According to r²SCAN+rVV10, the reaction [C2H3O2]* + Ti(NMe2)4 → NMe2* + [C2H3O2]Ti(NMe2)3 (Ti(NMe2)4 = tetrakis(dimethylamido)titanium) at a full inhibitor layer of acetic acid (bound by AcOH + NH2* → C2H3O2* + NH3; 4.3 per nm²), less one molecule per cell, on non-crystalline Si3N4 with 4.3 surface NH2 and 4.3 surface NH per square nanometer (1.16 nm² surface unit cell) (remark: one patch of a glass that a learned potential made; the slab has a lower form) has a Bader charge of the reacting Si atom at the transition state of 3.11 e, a Bader charge of the reacting O atom at the transition state of -1.42 e, a Bader charge of the reacting Ti atom at the transition state of 2.10 e and a Bader charge of the reacting N atom at the transition state of -1.18 e.

According to DFT-PBEsol, rock-salt Al0.67Sc0.33N with 12.5% Ge substitution and 4.17% compensating cation vacancies (both per cation site) (fully relaxed, single Al24Sc16Ge6N48 SQS) (remark: the same calculation in r2SCAN+rVV10 missed its lab check) has an energy relative to the wurtzite phase of 60.7 meV per formula unit.

According to DFT-PBEsol, Ruddlesden-Popper Sr2TiO4 with 1 Zr for Ti in 4 formula units (stress-free, space group P4/m, the ideal Ruddlesden-Popper cell's axes a ≤ b) (remark: not checked against measurements) has a lattice constant a of 3.910 Å, a lattice constant b of 3.910 Å, a lattice constant c of 12.654 Å, a volume per formula unit of 96.72 Å³ and a mean bond angle at the anions that join octahedra of 170.7 degrees.

According to RPBE, Mo self-diffusion along the Σ13 (510)[001] symmetric tilt grain boundary in bcc Mo (remark: the same calculation in r2SCAN missed its lab check) has a migration barrier of the Mo vacancy (along [001]) of 1.03 eV, a migration barrier of the Mo vacancy (along [1-50]) of 2.55 eV and a migration barrier of the Mo self-interstitial (along [001]) of 0.46 eV.

According to r²SCAN+rVV10, the etch step (*O)Si(OH)3 + H2O(g) + H2O(g) → *OH + H2O(g) + Si(OH)4(g) (H2O breaking the last Si-O back bond, with a second H2O as the proton's relay; once the site has reacted with 1 H2O) on hydroxylated (0001) surface of α-quartz SiO2 with 9.7 geminal Si-OH groups per nm² (1.44 nm² supercell) (remark: not checked against measurements; a better way to the gas may need less) has a desorption energy of both gaseous products of 2.31 eV.

At the HSE06 on r²SCAN geometries level, a Ga atom (neighbours O at 1.83, 1.86 and 1.88 Å; H at 1.57 Å; nearest metal Zn at 2.96 Å; 1.57 Å from the defect) at an O vacancy holding two H (charge +2; as one H on metal and a hydroxyl; the missing O was bonded to 2 Ga and 2 Zn; nearest metals Ga at 1.8 Å, Zn at 2.2 Å, Ga at 2.3 Å, Zn at 2.5 Å and Ga at 3.2 Å) in amorphous ternary oxide containing gallium and zinc in a mole ratio of 5 to 1 (remark: such values missed their lab check; a learned potential made the glass) shows a quadrupole coupling C_Q of ⁷¹Ga of 21.9 MHz and a field-gradient asymmetry η of 0.81.

At the one-shot HSE06 on r²SCAN+rVV10 orbitals and geometries level, a free-standing (101) film of 5 cation layers cut from tetragonal (P42/nmc) ZrO2 (indexed on a 3.6 × 3.6 × 5.2 Å cell, at -3% biaxial strain, bare) (remark: not checked against measurements; the k-mesh can miss a band edge) shows an electron affinity (from the bulk band edge, mean of both faces) of 2.62 eV.

At the r²SCAN+rVV10 level, zincblende AlN containing substitutional Ti (4.17 at.%, cation basis) and C (4.17 at.%, anion basis) (fully relaxed, single Al46Ti2C2N46 SQS) shows a mean Bader charge of Al of 2.49 e, a mean Bader charge of Ti of 1.92 e, a mean Bader charge of C of -2.55 e and a mean Bader charge of N of -2.46 e.

At the transition-state theory on HSE06-D3(BJ)//r²SCAN+rVV10 with a CCSD(T) cluster correction level, the reaction SiH3CH3(g) → SiH3* + CH3* (dissociative adsorption) at two bonded surface atoms (bare Ge and bare Ge) on otherwise H-saturated Ge(110) (surface cell area 1.36 nm²) (remark: r2SCAN+rVV10 missed its lab check on barriers) shows a log10 of the rate of crossing the barrier in s⁻¹ (from the gas at 1 Torr, per free site, 300 °C) of -10.6, a log10 of the rate of crossing the barrier in s⁻¹ (from the gas at 1 Torr, per free site, 400 °C) of -8.8, a log10 of the rate of crossing the barrier in s⁻¹ (from the gas at 1 Torr, per free site, 500 °C) of -7.5, a log10 of the rate constant of crossing the barrier in s⁻¹ (from the adsorbed state, 300 °C) of -3.6, a log10 of the rate constant of crossing the barrier in s⁻¹ (from the adsorbed state, 400 °C) of -1.4 and a log10 of the rate constant of crossing the barrier in s⁻¹ (from the adsorbed state, 500 °C) of 0.3.

At the ωB97M-V//PBE0-D3(BJ) level, the gas-phase reaction SiF2(OH)2 → SiF(OH)2 + F shows a bond dissociation enthalpy at 298 K of 685.1 kJ/mol, a Gibbs energy of reaction at 298 K and 1 bar of 642 kJ/mol, a Gibbs energy of reaction at 500 K and 1 bar of 612 kJ/mol and a Gibbs energy of reaction at 700 K and 1 bar of 583 kJ/mol.

According to optB88-vdW//rev-vdW-DF2, CH3NCH adsorbed on Si-terminated IrSi(011) (axes b < a < c) (remark: the same calculation in rev-vdW-DF2 missed its lab check) has a formation energy (against CH4(g), NH3(g) and H2(g)) of 1.47 eV.

According to ωB97X-D3(BJ), gaseous ZnEt(NHMe)⁺ (doublet, cation of: ethyl(methylamido)zinc) has a Hirshfeld charge on the Zn atom of 0.64 e, a Hirshfeld charge on the ethyl ligand of -0.05 e, a Hirshfeld charge on the methylamido ligand of 0.41 e, a Hirshfeld spin population on the Zn atom of 0.04, a Hirshfeld spin population on the ethyl ligand of -0.01 and a Hirshfeld spin population on the methylamido ligand of 0.96.

At the scalar-relativistic CCSD(T) level, the N–Te pair (neutral atoms, isolated) (lowest potential curve found, separated-atom asymptote set to zero) (remark: not checked against measurements) shows an interaction energy (0.15 Å apart) of 11840.3 eV, an interaction energy (0.2 Å apart) of 6855.1 eV, an interaction energy (0.25 Å apart) of 4242.9 eV, an interaction energy (0.3 Å apart) of 2790.0 eV, an interaction energy (0.35 Å apart) of 1940.7 eV and an interaction energy (0.4 Å apart) of 1405.6 eV.

At the DFT-HSE06 level, a Si atom (bonded to 3 Si at 2.33 to 2.36 Å; 0.0 Å from the defect's centre; 0.4 Å into the Si from the Si/SiO2 interface at the channel's upper face) at a Si dangling bond (backed by three Si, a centre of the Pb family) (charge -1; 0.4 Å into the Si from the Si/SiO2 interface at the channel's upper face) in a stack of HfO2/SiO2 (IL)/Si(110) (remark: one small model of the interface) shows an intrinsic-atomic-orbital (IAO) charge of Si (ground state) of -0.34 e.

At the DFT-r2SCAN level, MgGa2 (space group Pbam) (r2SCAN structure, axes c < a < b) shows a product ρλ of resistivity and mean free path (constant mean free path, along a) of 19.4 ×10⁻¹⁶ Ω m², a product ρλ of resistivity and mean free path (constant mean free path, along b) of 32.1 ×10⁻¹⁶ Ω m², a product ρλ of resistivity and mean free path (constant mean free path, along c) of 12.0 ×10⁻¹⁶ Ω m² and a product ρλ of resistivity and mean free path (constant mean free path, from the conductivity's mean over directions) of 18.1 ×10⁻¹⁶ Ω m².

At the r²SCAN on r²SCAN+rVV10 geometries level, Si_Hf–V_O pair at the 180° (010) DW in polar o-phase HfO2 (Pca2_1) (tetragonal distortion in antiphase across a Pbca-like boundary, polar layers not offset, net charge 0, pair at nonpolar parent coordinates (0, 0, 0) and (0.25, -0.25, 0.25), O site of coordination number 3, 53 Å² of boundary per pair) (remark: not checked against measurements) shows a binding energy to the wall (positive if they attract) of -0.021 eV and a size of its energy difference between the two domains of 0.000 eV.

According to DFT-HSE06, interstitial Si in cubic Sc2O3 (space group Ia-3) (with the pure elements as reservoirs) (remark: a lower state may be missing; not checked against measurements) has a formation energy with Fermi level in mid gap of 0.72 eV, a most stable charge with Fermi level in mid gap of 4 e, a formation energy with Fermi level at valence band top (charge +4) of -10.70 eV, a formation energy with Fermi level at valence band top (charge +2) of -3.11 eV, a formation energy with Fermi level at valence band top (charge 0) of 6.02 eV and a formation energy with Fermi level at valence band top (charge -2) of 16.02 eV.

At the r²SCAN+rVV10 + harmonic transition-state theory on rescaled rev-vdW-DF2 geometries and vibrations level, inward diffusion of H at the Pd(111) surface (1.7 H atoms/nm², from its most stable site on the surface to that up to 2.15 Å deep, no tunneling) shows a log10 of the rate constant in s⁻¹ (200 °C) of 8.5, a log10 of the rate constant in s⁻¹ (300 °C) of 9.3 and a log10 of the rate constant in s⁻¹ (400 °C) of 9.9.

At the scalar-relativistic r²SCAN level, the Si–Sr pair (neutral atoms, isolated) (lowest electronic state found, interaction energy divided by the bare nuclear Coulomb repulsion) (remark: not checked against measurements) shows a screening function (1.8 Å apart) of 0.00105, a screening function (2 Å apart) of 0.000480, a screening function (2.2 Å apart) of 4.48e-05, a screening function (2.4 Å apart) of -0.000276 and a screening function (2.6 Å apart) of -0.000544.

At the ωB97M-V/SMD//B3LYP-D4 level, the transition state in the aqueous cleavage of the Si-H bond of SiH(SiH3)2-H (a cluster model of silicon) by HF with H3O⁺ (3 further explicit waters, etchant at 1 mol/L, its parts already together, direct path with no adduct; at this point: Si-F forms, Si-H breaks and 3 H transfers) shows a Si-H Wiberg bond order (bond to the leaving group) of 0.44, an intrinsic atomic orbital charge on the central Si of 0.51 e, an intrinsic atomic orbital charge on the leaving H of -0.27 e and a Si-F Wiberg bond order (forming bond) of 0.36.

At the rev-vdW-DF2 level, RuO4 adsorbed on Ru(0001) (remark: some starts fell apart, so it may be short-lived) shows a shortest bond from adsorbate Ru to surface Ru of 2.46 Å, a shortest bond from adsorbate O to surface Ru of 1.95 Å and a longest Ru-O bond length within the adsorbate of 2.38 Å.

According to RPBE on r²SCAN+rVV10 geometries, Rh adatom on free-standing 1H-WS2 monolayer with a WS_6 vacancy, one W removed with all six nearest S (remark: the same calculation in r2SCAN+rVV10 missed its lab check; the empty opening is metastable) has a binding energy (at its deepest site, against the free atom, positive if bound) of 6.45 eV and an energy relative to an adatom on the pristine sheet (at its deepest site) of -4.40 eV.

According to r²SCAN+rVV10, polar Pca2₁ Hf0.5Zr0.5O2 containing La on 6.25% of cation sites together with compensating O-site vacancies on 1.56% of O sites (one Hf15Zr15La2O63 quasi-random supercell as a single-domain (111) film, equibiaxial strain of +2%, Voigt axes set with 1 on the long axis and 3 on the polarization vector counted from the fluorite structure) (remark: not checked against measurements) has an elastic constant C11 of 279 GPa, an elastic constant C22 of 343 GPa, an elastic constant C33 of 351 GPa, an elastic constant C23 of 110 GPa, an elastic constant C13 of 80 GPa and an elastic constant C12 of 95 GPa.

At the BEEF-vdW on rescaled rev-vdW-DF2 geometries level, ferromagnetic Co(0001) with one Co atom at a depth of 4.0 Å replaced by I (remark: the same calculation in rev-vdW-DF2 missed its lab check on pure metals) shows a substitution energy (I taken from gaseous HI minus ½ H2, Co returned to ferromagnetic solid Co) of 3.00 eV.

According to LAK on r²SCAN geometries, an In atom (neighbours O at 2.10, 2.14, 2.14, 2.23, 2.24 and 2.45 Å; nearest metal Ga at 3.09 Å; 2.8 Å from the defect) at interstitial H (charge 0; as H on metal; nearest metals Zn at 1.7 Å, Zn at 1.9 Å, Zn at 2.7 Å, In at 2.8 Å and Zn at 2.8 Å) in a-In–Ga–Zn–O with cation ratio In:Ga:Zn = 1:3:2 (remark: a learned potential made the glass; the isotropic part lacks core polarization; this form is never the stable one in HSE06) has an isotropic ¹¹⁵In hyperfine coupling of -23.8 MHz, a principal ¹¹⁵In hyperfine value (smallest in size) of -23.1 MHz, a principal ¹¹⁵In hyperfine value (middle in size) of -23.9 MHz and a principal ¹¹⁵In hyperfine value (largest in size) of -24.4 MHz.

At the r²SCAN+rVV10 level, an unsupported 6-cation-layer HfO2 (-111) slab cleaved from the monoclinic P21/c phase (2 substitutional Sm (Hf site, central layers) and 1 V_O per 44 Å² supercell, clean slab) (remark: not checked against measurements) shows a solution energy (taking up bixbyite Sm2O3 and giving off monoclinic HfO2) of 0.891 eV per Sm and a magnitude of the change on doping in the vacuum-level step of 0.64 eV.

According to PBEsol on HSE06 geometries, a vacant Si site (Va(Si)) in 4H-silicon carbide (4H polytype, charge -2, spin 1, on the quasi-cubic site of Si, about Cs symmetry, nucleus: C with 4 Si at 1.87 to 1.91 Å, 2.95 Å from the atom with the most spin, mean of 2 alike) (remark: not fully relaxed) has an isotropic ¹³C hyperfine coupling a of 8.92 MHz, an axial ¹³C hyperfine coupling b (A∥ = a + 2b) of 1.94 MHz and a net spin on the atom (in its Voronoi cell) of 0.037 electrons.

At the DFT-r2SCAN level, wurtzite AlN co-doped with Ca (8.33% of cation sites) and Hf (8.33% of cation sites) ((0001) film, 0% biaxial strain, one Al40Ca4Hf4N48 SQS) (remark: the same calculation in r2SCAN+rVV10 missed its lab check) shows an electromechanical coupling kt² of 9.0 %.

At the HSE06 on r²SCAN geometries level, an In atom (bonded to 5 O; to 6 O without the defect; 3.33 Å from the defect) at an O vacancy holding two H (charge +2; as one H on metal and a hydroxyl; the missing O was bonded to 3 In and 1 Ga; nearest metals Ga at 1.8 Å, In at 2.3 Å, In at 2.3 Å, In at 2.3 Å and In at 3.5 Å) in a-In–Ga–Zn–O with cation ratio In:Ga:Zn = 5:1:3 (remark: such values missed their lab check, which had only other elements; a learned potential made the glass) shows a quadrupole coupling C_Q of ¹¹⁵In of 334 MHz.

At the PBEsol on r²SCAN geometries level, an additional magnesium atom in the amorphous W2N matrix (relaxation started from the biggest holes in the network, averaged over sites) (remark: the same calculation in r2SCAN missed its lab check; a learned potential made the glass; the glass settled further at some sites; single hops understate the barrier to diffusion) shows a barrier of the easiest single hop of 1.86 eV and a solution energy at the easiest hop's saddle (against bulk Mg) of 1.55 eV.

According to LAK on r²SCAN geometries, an H atom (of a hydroxyl; nearest O at 1.000 and 1.63 Å; its O has Zn at 1.97 Å (which has 6 O), Ga at 2.17 Å (5 O), In at 2.22 Å (5 O)) at interstitial H (charge -1; as a hydroxyl; nearest metals Zn at 2.5 Å, Zn at 2.5 Å, Zn at 2.6 Å, Ga at 2.7 Å and In at 2.8 Å) in a-In–Ga–Zn–O with cation ratio In:Ga:Zn = 1:1:2 (remark: such values missed their lab check, which had only other elements; a learned potential made the glass; metals trap two of the electrons, and in HSE06 such forms are almost never as stable as charge +1; includes a lasting rearrangement of the glass) has a quadrupole coupling C_Q of ²H of 0.185 MHz and a field-gradient asymmetry η of 0.04.

According to r²SCAN ΔSCF on r²SCAN+rVV10 geometries, a C atom (bonded to 2 H, C and Al; one of 2 alike) of intact adsorbed AlEt3 on pristine NiAl(110) (surface coverage 1.08 nm⁻²) (remark: its lab check passed, but had no case like this) has a core-level C 1s binding energy (from the Fermi level, calibrated to one measured line) of 282.87 eV.